Calculated properties

r2SCAN run on PdRhTa2 (I4/mmm) finished: elastic modulus c11 = 290 GPa, elastic modulus c12 = 250 GPa, elastic modulus c13 = 173 GPa, elastic modulus c33 = 394 GPa, elastic modulus c44 = 122 GPa, elastic modulus c66 = 135 GPa
r2SCAN run on Al13Zn3 (Amm2) finished: elastic modulus c11 = 138 GPa, elastic modulus c12 = 60.4 GPa, elastic modulus c13 = 63.2 GPa, elastic modulus c22 = 140 GPa, elastic modulus c23 = 74.2 GPa, elastic modulus c33 = 142 GPa